Simulation summary

V2MoCr [Fm-3m] by BLYP -> electronic DOS in a window of about ±0.2 eV centered on the Fermi energy 0.853 states/eV per atom, Fermi velocity averaged over the Fermi surface 5.146 10⁵ m/s